DFT results

At the r²SCAN+rVV10 level, a freestanding (-111)-oriented monoclinic HfO2 (P21/c) thin film with a thickness of 5 cation layers (NH3 adsorbed on both faces, 1 per 44 Å² on each) (remark: not checked against measurements) shows a mean NH3–cation bond distance for surface NH3 with 1 cation neighbour of 2.35 angstrom, an average net charge from Bader analysis of surface NH3 coordinated to 1 metal center of 0.07 e, an average bond length of 2-fold coordinated surface O of 2.01 angstrom, an average q_Bader of surface O bound to 2 cations of -1.26 e, an average bond length of 3-fold coordinated surface O of 2.14 angstrom and an average q_Bader of surface O bound to 3 cations of -1.33 e.
At the r²SCAN+rVV10 level, a free-standing (001) slab of polar orthorhombic (Pca21) ZrO2 with 6 cation layers (polar c axis, 2 NH3 adsorbed on each surface per 27 Å² cell, surfaces labeled by the as-cut polarization) (remark: not checked against measurements; the film left that phase as it relaxed, and what it became depends on the search) shows a ⟨d(M–NH3)⟩ for NH3 bound to 1 cation on the P+ face of 2.38 angstrom, a mean q_Bader of NH3 bound to 1 cation (P+ surface) of 0.04 e, a mean bond length of oxygen with 2 cation neighbours on the positively polarised face of 2.04 angstrom, an average net atomic charge (Bader) of oxygen with 2 cation neighbors at the polarization's positive face of -1.29 e, a mean bond length of oxygen with 4 cation neighbours on the positively polarised face of 2.21 angstrom and an average net atomic charge (Bader) of oxygen with 4 cation neighbors at the polarization's positive face of -1.37 e.